Calculated properties

r2SCAN+rVV10 predicts that La4AsNSe2 [#10] has a zz component of the As electric-field-gradient tensor in its principal axis system of 1.13 ×10²¹ V/m², an electric field gradient asymmetry η at the arsenic nucleus of 0.09, a magnitude of CQ(As) of 8.51 MHz, a highest pure quadrupole resonance frequency of arsenic of 4.26 MHz, a zz component of the N electric-field-gradient tensor in its principal axis system of -0.56 ×10²¹ V/m² and an electric field gradient asymmetry η at the nitrogen nucleus of 0.20. r²SCAN gives LaMgCu2Si2 [#164] a zz component of the Si electric-field-gradient tensor in its principal axis system of 2.04 ×10²¹ V/m² and an electric field gradient asymmetry η at the silicon nucleus of 0.00. r²SCAN predicts that Ca4Ag3Sn [#166] has a zz component of the Sn electric-field-gradient tensor in its principal axis system of 0.83 ×10²¹ V/m² and an electric field gradient asymmetry η at the tin nucleus of 0.00. r2SCAN+rVV10 gives C17H17ClN2O2 [Pc] a zz component of the Cl electric-field-gradient tensor in its principal axis system of 35.0 ×10²¹ V/m², an electric field gradient asymmetry η at the chlorine nucleus of 0.10, a magnitude of CQ(Cl) of 69.1 MHz and a highest pure quadrupole resonance frequency of chlorine of 34.6 MHz. r²SCAN gives CaMg3SiN4 [I41/a] a zz component of the Ca electric-field-gradient tensor in its principal axis system of 2.91 ×10²¹ V/m², an electric field gradient asymmetry η at the calcium nucleus of 0.92, a magnitude of CQ(Ca) of 2.87 MHz, a highest pure quadrupole resonance frequency of calcium of 0.559 MHz, a zz component of the Si electric-field-gradient tensor in its principal axis system of -1.35 ×10²¹ V/m² and an electric field gradient asymmetry η at the silicon nucleus of 0.74. r²SCAN predicts that KSbO3 (potassium metaantimonate) [#227] has a zz component of the K electric-field-gradient tensor in its principal axis system of 9.37 ×10²¹ V/m², an electric field gradient asymmetry η at the potassium nucleus of 0.00, a magnitude of CQ(K) of 13.7 MHz, a highest pure quadrupole resonance frequency of potassium of 6.83 MHz, a zz component of the Sb electric-field-gradient tensor in its principal axis system of -2.32 ×10²¹ V/m² and an electric field gradient asymmetry η at the antimony nucleus of 0.00. r2SCAN+rVV10 gives BaAg2SiTe2Se2 [#5] a zz component of the Te electric-field-gradient tensor in its principal axis system of 37.9 ×10²¹ V/m², an electric field gradient asymmetry η at the tellurium nucleus of 0.78, a zz component of the Se electric-field-gradient tensor in its principal axis system of 23.9 ×10²¹ V/m² and an electric field gradient asymmetry η at the selenium nucleus of 0.68. r²SCAN predicts that Rb2Al(IO3)6 [R-3] has a zz component of the Rb electric-field-gradient tensor in its principal axis system of 2.21 ×10²¹ V/m², an electric field gradient asymmetry η at the rubidium nucleus of 0.00, a magnitude of CQ(Rb) of 7.14 MHz, a highest pure quadrupole resonance frequency of rubidium of 3.57 MHz, a zz component of the Al electric-field-gradient tensor in its principal axis system of -0.08 ×10²¹ V/m² and an electric field gradient asymmetry η at the aluminum nucleus of 0.00. r²SCAN predicts that CuNiPdSe4 [Imma] has a zz component of the Cu electric-field-gradient tensor in its principal axis system of -0.51 ×10²¹ V/m², an electric field gradient asymmetry η at the copper nucleus of 0.38, a magnitude of CQ(Cu) of 2.73 MHz, a highest pure quadrupole resonance frequency of copper of 1.40 MHz, a zz component of the Ni electric-field-gradient tensor in its principal axis system of -2.04 ×10²¹ V/m² and an electric field gradient asymmetry η at the nickel nucleus of 0.25. r²SCAN predicts that BaNi2In [#194] has a zz component of the Ba electric-field-gradient tensor in its principal axis system of -13.8 ×10²¹ V/m², an electric field gradient asymmetry η at the barium nucleus of 0.00, a magnitude of CQ(Ba) of 78.9 MHz, a highest pure quadrupole resonance frequency of barium of 39.5 MHz, a zz component of the Ni electric-field-gradient tensor in its principal axis system of 4.10 ×10²¹ V/m² and an electric field gradient asymmetry η at the nickel nucleus of 0.00. r2SCAN+rVV10 predicts that Li2AgVS4 [#111] has a zz component of the V electric-field-gradient tensor in its principal axis system of 1.38 ×10²¹ V/m², an electric field gradient asymmetry η at the vanadium nucleus of 0.00, a magnitude of CQ(V) of 1.73 MHz, a highest pure quadrupole resonance frequency of vanadium of 0.371 MHz, a zz component of the S electric-field-gradient tensor in its principal axis system of 3.91 ×10²¹ V/m² and an electric field gradient asymmetry η at the sulfur nucleus of 0.83. r2SCAN+U predicts that LiNiInF6 [#102] has a zz component of the Li electric-field-gradient tensor in its principal axis system of -0.038 ×10²¹ V/m², an electric field gradient asymmetry η at the lithium nucleus of 0.43, a magnitude of CQ(Li) of 0.037 MHz, a highest pure quadrupole resonance frequency of lithium of 0.019 MHz, a zz component of the Ni electric-field-gradient tensor in its principal axis system of -0.80 ×10²¹ V/m² and an electric field gradient asymmetry η at the nickel nucleus of 0.27.